DFT results

Task: estimate the r2SCAN+rVV10 result for a t-Hf0.5Zr0.5O2 (101) slab in vacuum (P42/nmc, 5 cation layers) (cations ordered in alternating Hf and Zr planes, 3 HCl added to each face of the 45 Å² surface cell, Miller indices for a 3.6 × 3.6 × 5.2 Å cell) (remark: not checked against measurements; it may have no barrier to the lower form; only metastable).
Answer: longitudinal surface stress along the 7.16 Å edge of the surface cell (negative if compressive) -1.92 N/m, surface stress in the in-plane direction orthogonal to the 7.16 Å edge of the surface cell (positive values tensile) 0.44 N/m and magnitude of the surface shear stress along the 7.16 Å cell edge 0.12 N/m